DFT results

Task: estimate the HSE06+D3(BJ) result for a P_{As} center (3-fold site) in tetraarsenic triselenide (As4Se3) (space group No. 166) (1 out of 28) (remark: doubtful: it includes the strain energy of another functional's geometry).
Answer: energy of substitution 0.2 eV

Task: estimate the HSE06 result for the (10-11) surface of AuIn4Ni2 (space group No. 166) (slab thickness = 3.6 Å) (remark: doubtful).
Answer: mean density of states in a window of roughly ±0.2 eV centred on EF 0.404 states/eV per atom

Q: What does HSE06 give for the (010) surface of Pb3Sn2S2Te3 (space group Cm) (8.7 Å film)?
A: The calculated energy band gap is 1.2 eV.

Q: What does HSEsol give for the (001) surface of MnP-type RhSb (slab thickness = 12.6 Å)?
A: The calculated energy band gap is 0.0 eV.

Task: estimate the PBEsol result for Se substituting for Br in Cs2NiBrCl5 (space group I4mm) (1 in 4).
Answer: calculated width of the largest electronic gap close to EF 0.397 eV and calculated energy separation between the highest filled and lowest empty states 0.000 eV

Task: estimate the MS0 result for BaSrSn2O4 (space group Pmm2).
Answer: average volume per atom 23 Å^3/atom

Task: estimate the PBEsol result for the (010) surface of arsenopyrite-type AsFeTe (slab thickness = 9.1 Å).
Answer: γ_surf 1.2 J m-2

Q: What does optPBE-vdW give for the (11-20) surface of RuB (space group P-6m2) (7.1 Å film)?
A: The mean density of states in a window of roughly ±0.2 eV centred on EF is 0.614 states/eV per atom.

Q: What does r²SCAN+rVV10 give for In2PdSc (space group No. 12)?
A: The mean density of states in a window of roughly ±0.4 eV centred on EF is 0.543 states/eV per atom.

Task: estimate the PBEsol result for the (001) surface of Cu2Te3Zr (space group No. 12) (slab thickness = 7.1 Å).
Answer: mean density of states in a window of roughly ±0.2 eV centred on EF 0.121 states/eV per atom

Q: What does PBEsol give for ScNiSn (space group F-43m)?
A: The B0 is 105 GPa.

Q: What does HSE06 give for Au4Y (space group No. 12)?
A: The mean density of states in a window of roughly ±0.4 eV centred on EF is 0.236 states/eV per atom.

Q: What does r²SCAN+SOC give for the (101) surface of GeIr3 (space group No. 140) (slab thickness = 4.4 Å)?
A: The mean density of states in a window of roughly ±0.2 eV centred on EF is 0.942 states/eV per atom.

Task: estimate the PET-MAD-S 1.6 (machine-learned potential) result for Mg4Au2Sn (space group R-3m) (remark: without LO-TO splitting).
Answer: highest optical phonon frequency at Γ 273 1/cm

Q: What does r2SCAN give for a neutral N vacancy (next to 3 In and 3 Y) in YSc3In2N6 (space group P-3m1) (36-atom cell) (remark: doubtful: the moment doesn't fit the electron count, so bands are partly filled on this k-mesh)?
A: The net spin magnetization integrated over the cell is 0.623 μB and the maximum local spin moment is 0.049 μB.

Q: What does PBEsol+DMFT give for BaV2F6 (space group P-31m) (remark: not the ground state)?
A: The maximum long-time d-shell magnetic moment in the paramagnetic phase is 2.971 μB and the instantaneous d-shell moment (maximum over sites) is 3.005 μB.